DFT results

CoLiN (1 0 0) (space group Pnma) by r²SCAN (remark: on (100), next to Li and N) → energy of H2's fragments side by side in r2SCAN 0.23 eV
CsCl-type InLa (1 1 0) by r²SCAN (remark: on (110), next to In and La) → energy of H2's fragments side by side in r2SCAN -0.93 eV
HfGaGe (space group Cmcm), (131) surface by r²SCAN (remark: on (131), next to Ga, Ge and Hf) → energy of H2's fragments side by side in r2SCAN -0.26 eV
Ti4N (0 0 1) (space group C2/m) by r²SCAN (remark: on (001), next to Ti) → energy of H2's fragments side by side in r2SCAN -2.34 eV